DFT results

Calculations on PtNiAl$_3$ (P3m1) with PET-OMat-S (machine-learned potential) yield an elastic constant C44 of 78.97 GPa, a Poisson's ratio (Hill average) of 0.269, a longitudinal speed of sound in a polycrystal of 5.726 km/s, a transverse speed of sound in a polycrystal of 3.217 km/s and an elastic Debye temperature of 431.2 K.
With PBEsol, we obtain for CdGeAs$_4$P$_2$ (P-6m2) (at 3 GPa) (remark: doubtful) a density of states within about 0.2 eV of the Fermi level of 0.318 states/eV per atom.
With LDA, we obtain for ReSTe (R3m) an elastic constant C13 of 41.05 GPa, an elastic constant C33 of 75.14 GPa, an elastic constant C44 of 10.19 GPa and a Poisson's ratio (Hill average) of 0.326.
Calculations on TaSnSe4 (P-6m2) with rev-vdW-DF2 yield a lowest optical phonon at the zone centre (negative if imaginary) of 12.77 cm⁻¹.
Calculations on InGe (F-43m) with PBE yield a density of states within about 0.2 eV of the Fermi level of 0.671 states/eV per atom and a mean Fermi velocity of 6.930 10⁵ m/s.
With PET-OMat-S (machine-learned potential), we obtain for YSc$_2$Al$_2$N$_5$ (R-3m) a lowest optical phonon at the zone centre (negative if imaginary) of 91.55 cm⁻¹.
Calculations on In5Sb4As (R3m) (-1.5% uniaxial strain along [0001]) with PBEsol yield a mean transverse strain of 0.371 %.
With PBE, we obtain for rock-salt hafnium monocarbide a volume of 12 Å³/atom.
With PBEsol, we obtain for ordered SnSe$_{0.5}$Te$_{0.5}$ (R-3m) a volume of 29 Å³/atom.
With GFN1-xTB (tight binding), we obtain for HfNb3S8 (I-42m) a lowest optical phonon at the zone centre (negative if imaginary) of 35.90 cm⁻¹.
With PBE, we obtain for zinc-blende Sn$_{0.5}$Ge$_{0.5}$ a Vickers hardness (empirical estimate) of 4.428 GPa, a longitudinal speed of sound in a polycrystal of 4.007 km/s, a transverse speed of sound in a polycrystal of 2.348 km/s and an elastic Debye temperature of 249.8 K.
Experimentally, TiO2 (anatase, I41/amd) has an electron mass of 1 m_e (approximate). Calculations on rutile (titania) with r2SCAN (remark: doubtful) yield an electron effective mass of 0.89 m_e.